Computed values

Ba2NdAlO5 [#4]
functional: r2SCAN
electronic permittivity: 3.71
ionic permittivity: 18.5
refractive index: 1.92
birefringence: 0.053
reflectance below the gap: 0.100
electronic polarisability: 17.1 Å³ per formula unit

BaAg2SiSe2S2 [#5]
functional: HSE06
electronic permittivity: 5.85
refractive index: 2.42
birefringence: 0.184
reflectance below the gap: 0.172
electronic polarisability: 28.5 Å³ per formula unit

AgCrF5 [C2/m]
functional: r2SCAN+U and HSE06
remark: has imaginary modes
electronic permittivity: 2.82
refractive index: 1.68
birefringence: 0.297
reflectance below the gap: 0.064
electronic polarisability: 8.91 Å³ per formula unit
highest polar longitudinal frequency: 714 cm-1

NaBaP [#189]
functional: HSE06
electronic permittivity: 7.10
refractive index: 2.66
birefringence: 0.012
reflectance below the gap: 0.206
electronic polarisability: 13.5 Å³ per formula unit

Sr2YNbO6 [P21/c]
functional: r2SCAN
electronic permittivity: 4.23
ionic permittivity: 26.4
refractive index: 2.06
birefringence: 0.010
reflectance below the gap: 0.119
electronic polarisability: 17.4 Å³ per formula unit

BaV(BO3)2 [#148]
functional: r2SCAN+U and HSE06
electronic permittivity: 3.81
ionic permittivity: 11.6
refractive index: 1.95
birefringence: 0.243
reflectance below the gap: 0.104
electronic polarisability: 13.6 Å³ per formula unit

C6H8MnN8O4 [#58]
functional: r2SCAN+rVV10 and HSE06
remark: has imaginary modes
electronic permittivity: 2.44
ionic permittivity: 1.23
refractive index: 1.56
birefringence: 0.215
reflectance below the gap: 0.048
electronic polarisability: 21.9 Å³ per formula unit

K4Hf5O12 [P-3m1]
functional: r2SCAN
electronic permittivity: 3.67
ionic permittivity: 11.4
refractive index: 1.92
birefringence: 0.015
reflectance below the gap: 0.099
electronic polarisability: 33.8 Å³ per formula unit

ScTaO4 [#14]
functional: HSE06
electronic permittivity: 4.45
refractive index: 2.11
birefringence: 0.112
reflectance below the gap: 0.127
electronic polarisability: 9.10 Å³ per formula unit

n = 2 Ruddlesden–Popper Ba3Hf2S7
functional: HSE06
electronic permittivity: 6.28
refractive index: 2.51
birefringence: 0.084
reflectance below the gap: 0.184
electronic polarisability: 47.7 Å³ per formula unit

Ca2V(HPO4)2(PO4)·H2O [#15]
functional: HSE06
electronic permittivity: 2.75
refractive index: 1.66
birefringence: 0.040
reflectance below the gap: 0.062
electronic polarisability: 21.4 Å³ per formula unit

cotunnite-type CaH2
functional: HSE06
electronic permittivity: 4.04
refractive index: 2.01
birefringence: 0.041
reflectance below the gap: 0.113
electronic polarisability: 4.25 Å³ per formula unit

(VO)2P2O7 [#60]
functional: r2SCAN+U and HSE06
electronic permittivity: 3.38
ionic permittivity: 4.26
refractive index: 1.84
birefringence: 0.128
reflectance below the gap: 0.087
electronic polarisability: 15.7 Å³ per formula unit

BaSr2CrO5 [#140]
functional: r2SCAN+U and HSE06
electronic permittivity: 3.76
ionic permittivity: 18.0
refractive index: 1.94
birefringence: 0.081
reflectance below the gap: 0.102
electronic polarisability: 15.9 Å³ per formula unit

GdScS3 [#62]
functional: HSE06
electronic permittivity: 6.75
refractive index: 2.60
birefringence: 0.071
reflectance below the gap: 0.197
electronic polarisability: 16.9 Å³ per formula unit

K2(OH)Br [P21/m]
functional: HSE06
electronic permittivity: 2.35
refractive index: 1.53
birefringence: 0.013
reflectance below the gap: 0.044
electronic polarisability: 8.50 Å³ per formula unit